Computed values

When a (100)-oriented GdNiO3 surface (Pnma) (10.9 Å thin film) is calculated with r2SCAN meta-GGA, the calculated band gap is 0.0 eV.
We ran r2SCAN meta-GGA on NiAs-type AlP (P63/mmc) and found that its a is 3.589 Å, its unit cell dimension c is 5.711 Å, its calculated density is 3.021 g cm⁻³, its average nearest-neighbor distance is 2.516 Å and its average distance from Al to its 6 nearest neighbors is 2.516 Å. Measurements on AlP (F-43m) find a density of 2.42 g/cm³.
When the (110) surface of Ni3AuZn2 (P4/mmm) (7.9 Å film) is calculated with r2SCAN meta-GGA, the average DOS within approximately ±0.2 eV of the Fermi level is 0.487 states/eV per atom.
We ran r2SCAN meta-GGA on a (010)-oriented TlCdSb surface (Pnma) (9.9 Å thin film) and found that its surface energy is 0.3 J/m^2.